{"formula": "Zr3Co2Cu3", "sg": "P31m, No. 157", "case": "neutral zirconium-site vacancy (V_Zr), 24-atom cell, from the pure elements", "xc": "PBEsol", "ΔE_f [eV]": 3.59}
{"formula": "YbBi2O4I", "sg": "P4/mmm", "case": "neutral Yb vacancy, 32-atom cell, from the pure elements", "xc": "HSE06", "remark": "doubtful: it includes the strain energy of another functional's geometry", "ΔE_f [eV]": 11.89}
{"formula": "RbNaPtF6", "sg": "P312", "case": "neutral F vacancy, 27-atom cell, from the pure elements", "xc": "LDA", "remark": "doubtful: it includes the strain energy of another functional's geometry", "ΔE_f [eV]": 4.07}
{"formula": "NbW2Mo5", "sg": "I4/mmm, No. 139", "case": "neutral molybdenum-on-niobium antisite (Mo_Nb), 32-atom cell, from the pure elements", "xc": "PBEsol", "ΔE_f [eV]": 0.44}
{"formula": "Ge7Si4C", "sg": "Cm, No. 8", "case": "neutral silicon-on-germanium antisite (Si_Ge) (site 4 of 7), 36-atom cell, from the pure elements", "xc": "HSE06", "remark": "doubtful: it includes the strain energy of another functional's geometry", "ΔE_f [eV]": -0.31}
{"formula": "InGa6Sb7", "sg": "P1, No. 1", "case": "neutral antimony-site vacancy (V_Sb) (site 2 of 4), 28-atom cell, from the pure elements", "xc": "PBEsol", "remark": "doubtful", "ΔE_f [eV]": 2.75}
{"formula": "Mg9In2Sn", "sg": "P4/mmm, No. 123", "case": "neutral magnesium-site vacancy (V_Mg) (site 2 of 4), 24-atom cell, from the pure elements", "xc": "HSE06", "remark": "doubtful: it includes the strain energy of another functional's geometry", "ΔE_f [eV]": 0.84}
{"formula": "In4BiTe3", "sg": "I4/mmm, No. 139", "case": "neutral tellurium-site vacancy (V_Te) (site 2 of 2), 32-atom cell, from the pure elements", "xc": "r2SCAN+SOC", "remark": "doubtful: it includes the strain energy of another functional's geometry", "ΔE_f [eV]": 1.64}